Computed values

Within PBE+D3(BJ), ordered MoS1.75Se0.25 (space group P3m1) (under biaxial strain of -1.5% in the (0001) plane) is found to have a lattice constant a of 3.116 Å, a lattice constant c of 24.42 Å, a density of 5.558 g/cm³, a mean distance to the nearest neighbour of 2.401 Å, a shortest distance from Mo to its first shell of neighbours of 2.384 Å and a longest distance from Mo to its first shell of neighbours of 2.507 Å.
ordered W0.25Mo0.75Se2 (space group P-6m2) was studied in rev-vdW-DF2, where its hole mass (harmonic mean over directions) equals 1.035 m_e.
ordered InTe0.5Se0.25S0.25 (space group Cm) (under biaxial strain of -0.75% in the (100) plane) was studied in PET-OMat-S (machine-learned potential), where its energy relative to the unstrained cell equals 0.522 meV/atom and its mean in-plane stress, positive in tension equals -0.362 GPa.
zirconium(IV) selenide (space group Fm-3m) was studied in PET-OMat-S (machine-learned potential), where its volume equals 24.0 Å³/atom.
ordered GaAs0.875P0.125 (space group P3m1) (under biaxial strain of -2.4% in the (0001) plane) was studied in HSE06@PBE, where its theoretical smallest direct gap equals 1.513 eV.
TiSnS4 (space group P-3m1) (-0.8% biaxial strain in the (0001) plane) was studied in SevenNet-0+D3(BJ) (machine-learned potential), where its energy relative to the unstrained cell equals 1.275 meV/atom and its mean in-plane stress, positive in tension equals -1.281 GPa.
chromium disulfide (space group Fd-3m) (under biaxial strain of +3% in the (001) plane) was studied in LDA, where its magnetic moment equals 0.68 μB/atom.
Within PBEsol, Pb2SbNbTe6 (space group P-3m1) is found to have a formation energy of 0.02 eV/atom.
Within LDA, CuAu-ordered Ga2AsSb (space group P-4m2) (+1.5% uniaxial strain along [001]) is found to have a volume of 25.1 Å³/atom.
VCrS4 (space group P-6m2) was studied in PBE+D3(BJ), where its formation energy equals -0.90 eV/atom.
Within SevenNet-l3i5 (machine-learned potential), Hf2LaKO6 (space group P4/mmm) is found to have a volume of 14.0 Å³/atom.
Within BLYP, ordered Cd0.75Mg0.25S (space group Cmmm) (remark: doubtful: it includes the strain energy of another functional's geometry) is found to have a formation energy of -0.76 eV/atom.
ordered InP0.2As0.8 (space group I-4) was studied in LDA, where its volume equals 26.9 Å³/atom.
SnSi3O8 (space group P3m1) was studied in LDA, where its volume equals 19.2 Å³/atom.
CoNi2Fe3 (space group P3m1) was studied in PBEsol, where its magnetic moment equals 1.77 μB/atom.
Within optB88-vdW, Zr2TiTaSi4 (space group Pmm2) (remark: doubtful: it includes the strain energy of another functional's geometry) is found to have a formation energy of -0.42 eV/atom.
Within PBEsol, ZnCdSn2O6 (space group R3) is found to have a theoretical smallest direct gap of 1.324 eV.
HfNF (space group F-43m) was studied in rSCAN (remark: doubtful), where its hole mass (harmonic mean over directions) equals 1.329 m_e.
ordered K0.5Na0.5Fe2As2 (space group Cmmm) (spin-unpolarized) was studied in r2SCAN+rVV10, where its density of states within about 0.2 eV of the Fermi level equals 1.046 states/eV per atom.
ordered MgS0.5Te0.375Se0.125 (space group P3m1) was studied in PBE, where its density equals 2.972 g/cm³, its mean distance to the nearest neighbour equals 2.535 Å, its lattice constant a equals 8.553 Å, its lattice constant c equals 6.918 Å and its mean distance from the Mg site to its 4 nearest neighbours equals 2.619 Å.
Within r²SCAN, ordered Mg0.125Cd0.5Zn0.375O (space group Pm) (uniaxially strained by +2.4% along [001]) is found to have an electron effective mass of 0.14 m_e.
Within LDA, IrPdGeSi (space group Pm) (+2.4% biaxial strain in the (100) plane, other dimensions held) (remark: doubtful) is found to have an energy relative to the unstrained cell of 20.30 meV/atom.
Within r²SCAN, VTi2ZrO8 (space group Cm) is found to have a mean distance from the Zr site to its 6 nearest neighbours of 2.081 Å.
ordered Cd0.25Zn0.75Te (space group Amm2) (uniaxially strained by +0.8% along [001]) was studied in PBE, where its longest distance from Zn to its first shell of neighbours equals 2.716 Å and its mean transverse strain equals -0.285 %.
Within MEAM (force field), CuZr3 (space group Pm-3m) (-1.5% strain along [111], no Poisson relaxation) is found to have an energy relative to the unstrained cell of 2.562 meV/atom and a uniaxial stress, positive in tension of -2.750 GPa.
ordered In0.125Ga0.625Al0.25P (space group Cm) was studied in GFN1-xTB (tight binding) (remark: without LO-TO splitting), where its highest zone-center phonon equals 403 cm-1.
Within GFN1-xTB (tight binding), ordered GaP0.375As0.375Sb0.25 (space group Pm) (remark: without LO-TO splitting) is found to have a highest zone-center phonon of 323 cm-1.
L11 CuNi was studied in PBEsol, where its lattice constant a equals 2.472 Å, its lattice constant c equals 12.19 Å, its density equals 9.436 g/cm³, its mean distance to the nearest neighbour equals 2.472 Å, its shortest distance from Cu to its first shell of neighbours equals 2.472 Å and its longest distance from Cu to its first shell of neighbours equals 2.483 Å.
Within LDA, SnCu3Ni3Li (space group Amm2) is found to have a density of states within about 0.2 eV of the Fermi level of 0.492 states/eV per atom.
MoHfN2 (space group P-6m2) (under +1.5% shear between [11-20] and [0001]) was studied in LDA, where its density of states within about 0.2 eV of the Fermi level equals 0.289 states/eV per atom, its mean Fermi velocity equals 2.565 10⁵ m/s, its energy relative to the unstrained cell equals 1.553 meV/atom and its shear stress equals 3.104 GPa.
violarite (Ni2FeS4) (under biaxial strain of -1% in the (110) plane) was studied in PBE, where its density of states within about 0.4 eV of the Fermi level equals 0.536 states/eV per atom.
Within r2SCAN+rVV10, AuScTe2 (space group P-3m1) is found to have a formation energy of -0.78 eV/atom.